Calculated properties

HfNb2O7 in Pa-3
functional: PBEsol
remark: without LO-TO splitting
highest optical phonon frequency at Γ: 984 1/cm

ordered Sn₀.₇₅Ge₀.₂₅O₂ in P4̄m2, -2% biaxial strain parallel to (110)
functional: r2SCAN+D3(BJ)-ATM
remark: without LO-TO splitting
highest optical phonon frequency at Γ: 808 1/cm

PCl₃ in P1̄
functional: HSE06+D3(BJ)
remark: without LO-TO splitting
highest optical phonon frequency at Γ: 519 1/cm

PbCdSe2 in Pmc21
functional: PET-OMat-S (machine-learned potential)
remark: without LO-TO splitting
highest optical phonon frequency at Γ: 178 1/cm

Ca₃SbBr₃ in Pm3̄m
functional: r2SCAN
remark: without LO-TO splitting
highest optical phonon frequency at Γ: 226 1/cm

SnCo₃Ge₂ in P6/mmm
functional: PET-OMat-S (machine-learned potential)
remark: without LO-TO splitting
highest optical phonon frequency at Γ: 301 1/cm

half-Heusler CuMgBi
functional: optB88-vdW
remark: without LO-TO splitting
highest optical phonon frequency at Γ: 179 1/cm

KCdSbCl6 in P312, -1% biaxial strain in the (0001) plane
functional: HISS+SOC
remark: without LO-TO splitting
highest optical phonon frequency at Γ: 259 1/cm

K₂CdSnS₄ in I4̄, at 1 GPa
functional: r2SCAN
remark: without LO-TO splitting
highest optical phonon frequency at Γ: 361 1/cm

Ca₂MnI₆ in P3̄1m
functional: LDA
remark: without LO-TO splitting
highest optical phonon frequency at Γ: 217 1/cm

BaRuSb in P4/nmm
functional: MACE-MPA-0 (machine-learned potential)
remark: without LO-TO splitting
highest optical phonon frequency at Γ: 195 1/cm

B₄P₃N in Imm2, under biaxial strain of +3% in the (010) plane, other dimensions fixed
functional: r2SCAN+rVV10
remark: without LO-TO splitting
highest optical phonon frequency at Γ: 1030 1/cm

ordered In₁.₅Al₀.₅NAs in C2
functional: SevenNet-0 (machine-learned potential)
remark: without LO-TO splitting
highest optical phonon frequency at Γ: 547 1/cm

PdSn₂ in Fm3̄m
functional: PET-OMAD-S (machine-learned potential)
remark: without LO-TO splitting
highest optical phonon frequency at Γ: 137 1/cm

Ga₂Sc₂BN₅ in Imm2, at the lattice parameters of Ga₂Al₂BN₅
functional: HSE06
remark: without LO-TO splitting
highest optical phonon frequency at Γ: 1001 1/cm

ordered Mg₀.₄Cd₀.₂Zn₀.₄Te in I4̄m2
functional: PBEsol
remark: without LO-TO splitting
highest optical phonon frequency at Γ: 293 1/cm

Sr₂CuZn in R3m
functional: HSE06+D3(BJ)
remark: without LO-TO splitting
highest optical phonon frequency at Γ: 172 1/cm

ordered Cs₂CdSn₀.₅Si₀.₅ in Amm2
functional: LC-ωPBE+SOC
remark: without LO-TO splitting
highest optical phonon frequency at Γ: 317 1/cm

HfTi₂Ag₃ in P4/mmm
functional: PBEsol
remark: without LO-TO splitting
highest optical phonon frequency at Γ: 212 1/cm

ordered In₀.₇₅Al₀.₂₅P₀.₂₅As₀.₇₅ in Pmm2, at 2 GPa
functional: HSE06
remark: without LO-TO splitting
highest optical phonon frequency at Γ: 398 1/cm

ZrSnSSe3 in Cm
functional: rVV10
remark: doubtful: it relaxed to a cell whose proportions differ from the given one's by over 8%; without LO-TO splitting
highest optical phonon frequency at Γ: 286 1/cm

Mg₄Sc₄ZnAg in Cmmm
functional: SevenNet-l3i5 (machine-learned potential)
remark: doubtful: it relaxed to a cell whose proportions differ from the given one's by over 8%; without LO-TO splitting
highest optical phonon frequency at Γ: 206 1/cm

ZnHfO₃ in R3c
functional: r2SCAN
remark: without LO-TO splitting
highest optical phonon frequency at Γ: 758 1/cm

CaAg₂GeS₄ in I222, -0.75% axial strain in the [100] direction
functional: HSE06
remark: without LO-TO splitting
highest optical phonon frequency at Γ: 394 1/cm